tetragonal ordered Sn$_{0.125}$Si$_{0.375}$Ge$_{0.5}$ in P$\bar{4}$m2, no. 115, +1.6% uniaxial strain parallel to [001] | HSE06@PBE | theoretical E$_{g}$^dir: 0.958 eV
cubic Ca$_{3}$PCl$_{3}$ in Pm$\bar{3}$m, no. 221 | SevenNet-0 (machine-learned potential) | formation energy from the elements: -2.07 eV atom⁻¹
Al5P4As in I-4 | PET-OMat-S (machine-learned potential) | min. optical phonon freq. at Γ (imag. as negative): 136.9 cm⁻¹
6H-silicon carbide in P6$_{3}$mc, no. 186, P63mc symmetry prior to optimization | DFT-PBEsol | formation energy from the elements: -0.27 eV atom⁻¹; vs experiment: formation enthalpy = -65.2 kJ/mol (6H, 298 K)
tetragonal CsTi$_{2}$CP in P4mm, no. 99 | PET-MAD-S 1.6 (machine-learned potential) | volume: 24.4 Å³ per atom
tetragonal HfSn$_{3}$O$_{8}$ in I$\bar{4}$2m, no. 121, pressure: 5 GPa | DFT-PBEsol | m$_{e}$*: 0.23 m0
monoclinic MnGeSSe in Pm, no. 6 | rev-vdW-DF2 | formation energy from the elements: -0.32 eV atom⁻¹
hexagonal boron nitride in P$\bar{6}$m2, no. 187, (0001) biaxial strain, ε = +2% | DFT (LDA) | min. optical phonon freq. at Γ (imag. as negative): 56.23 cm⁻¹